| Formula | Method | Ta–I bond distance (reacting bond, first reactant) [Å] | MBO(Ta–I) for the reacting bond in the first reactant | Hirshfeld charge q_Ta in reactant 1 [e] | r(B-H) for the reacting bond of reactant 2 [Å] | Second-reactant Mayer bond order for the B–H bond that undergoes reaction | Hirshfeld partial charge on the B atom of the second reactant [e] |
|---|---|---|---|---|---|---|---|
| gas-phase ligand-exchange reaction TaH2I3 + BH3 → TaH3I2 + BH2I | ωB97X-D3(BJ) | 2.60 | 1.28 | 0.38 | 1.20 | 0.98 | 0.18 |